| Formula | Symmetry | Functional | Net magnetic moment [μB/atom] |
|---|---|---|---|
| LuScH2O2 | P-4m2 | r2SCAN meta-GGA | 0.00 |
| ScGa3H | Pm-3m | r2SCAN meta-GGA | 0.00 |